At the DFT (LDA) level, Al2NP (space group P-6m2) (remark: doubtful: it includes the strain energy of another functional's geometry) shows an enthalpy of formation of 0.07 eV atom⁻¹.
At the DFT-PBEsol level, La₂TaSbO₈ (space group Cm) (ε_biax = +2% in the (010) plane) shows a volume of 13.9 Å^3/atom.